First-principles data

Compound  Space group  Case  Functional  Result
Rb₂PdBr₄Cl₂  No. 139  -  DFT-HSE06  E_f -1.18 eV atom⁻¹
Y₂NiZnO₆(112̄0)  No. 148  10.9 Å film  DFT-HSE06  electron affinity (EA) 5.20 eV
HfTeHI  R3m  -  r2SCAN+D3(BJ)  average volume per atom 22.6 A^3/atom
Li2BaSrBi2  P-3m1  (11-20) surface, 9.9 Å film  BEEF-vdW  calculated VBM–CBM gap 0.53 eV
AgInTe₂  No. 122  P replacing Ag, 12.5% P  DFT-HSE06  calculated gap between the highest occupied and lowest unoccupied levels 0.477 eV
ilmenite-type CaSnO₃  -  Ga replacing Sn, 25% Ga  PBEsol+D3  M_tot per cell 1 μB; largest local spin magnetic moment μ_spin 0.164 μB
ZnAlPS(112̄0)  No. 160  9.6 Å film  r2SCAN+D3(BJ)-ATM  E_surf 0.91 J m-2
IrNi₃Pd₂  No. 38  -  DFT-r2SCAN  average volume per atom 13.0 A^3/atom